Simulation summary

compound & case & method & Cu-Cl distance (bond that the reaction breaks) [Å] & Cu-Cl Mayer bond order (bond that the reaction breaks) & Ge-Cl distance (bond that the reaction forms) [Å] & Ge-Cl Mayer bond order (bond that the reaction forms) \\
\hline
reactant complex of the gas-phase abstraction CuCl + GeH3 → Cu + GeH3Cl & doublet & ωB97X-D3(BJ) & 2.09 & 1.00 & 4.25 & 0.06 \\